formula	space group	system	theory	result
Ta2O5	Cmmm	+2% biaxial strain in the (100) plane, other dimensions held	GGA-PBEsol	total energy per atom referenced to zero strain 18.73 meV per atom; mean in-plane stress (negative in compression) 10.78 GPa
GeSb2Se2Te2	-	atomically thin sheet	rVV10	lowest Γ-point phonon frequency excluding acoustic modes (imaginary reported as negative) 28.66 1/cm